{"formula": "Si (silicon)", "sg": "Fd-3m", "case": "zinc replacing silicon at the Shockley partial of 30° character, Burgers vector 1/6⟨112⟩, line along ⟨110⟩, glide plane (111), core structure: glide set, with its core atoms paired along the line, one defect per 15.4 Å of line", "xc": "r²SCAN", "Zn nearest-neighbour distance at the dislocation core (q = 0) [Å]": 2.39, "Löwdin Q(Zn), core site, charge state 0 [e]": 1.23, "distance r from the core center, most stable site, charge state 0 [Å]": 2.0, "excess Voronoi volume of its most stable site in the clean dislocation core, for charge state 0 [%]": 8.2}